Calculated properties

ordered InGe₀.₅Si₀.₅O₃ [P3̄1c] was studied in HSE06, where its computed band gap equals 3.88 eV.

Within r2SCAN, La2ReO5 [I4/m] is found to have a computed band gap of 1.30 eV.